Simulation summary

Task: estimate the DFT (r2SCAN) result for Ba3NdRu2O9 (P63/m).
Answer: average QTAIM charge of Ba 1.61 e, average QTAIM charge of Nd 2.16 e, average QTAIM charge of Ru 1.94 e and average QTAIM charge of O -1.21 e

Q: What does DFT (r2SCAN) give for Pu3Pd4 (R-3)?
A: The average QTAIM charge of Pu is 1.32 e and the average QTAIM charge of Pd is -0.99 e.

Q: What does r2SCAN+rVV10 give for monoclinic C₁₈H₁₆N₆ (P2₁/c)?
A: The average QTAIM charge of C is 0.35 e, the average QTAIM charge of H is 0.09 e and the average QTAIM charge of N is -1.29 e.

Q: What does r2SCAN+rVV10 give for LiPaSnSe4 (Imma)?
A: The average QTAIM charge of Li is 0.90 e, the average QTAIM charge of Pa is 2.15 e, the average QTAIM charge of Sn is 0.99 e and the average QTAIM charge of Se is -1.01 e.

Q: What does DFT (r2SCAN) give for monoclinic Zn₃Al (C2/m)?
A: The average QTAIM charge of Zn is -0.23 e and the average QTAIM charge of Al is 0.70 e.

Task: estimate the DFT (r2SCAN) result for RuIrGa2 (P4/mmm).
Answer: average QTAIM charge of Ru -0.58 e, average QTAIM charge of Ir -0.91 e and average QTAIM charge of Ga 0.75 e

Q: What does DFT (r2SCAN) give for monoclinic Ca₄IrPt (C2/c)?
A: The average QTAIM charge of Ca is 1.22 e, the average QTAIM charge of Ir is -2.28 e and the average QTAIM charge of Pt is -2.60 e.

Q: What does DFT (r2SCAN) give for tetragonal U₂RhC₂ (I4/mmm)?
A: The average QTAIM charge of U is 1.83 e, the average QTAIM charge of Rh is -0.57 e and the average QTAIM charge of C is -1.55 e.